Calculated properties

amorphous ZrF4, reaction Zr* + 4 F* + 3 Si(CH3)3(OCH3)(g) → Zr vacancy + ZrF(OCH3)3(g) + 3 SiF(CH3)3(g) at a top Zr atom (originally bonded to 6 F), 1.39 nm² cell / ωB97M-V//r²SCAN+rVV10 (remark: r2SCAN+rVV10 missed its lab check on which materials etch; one site of one small amorphous model) / overall ΔE per removed atom 2.71 eV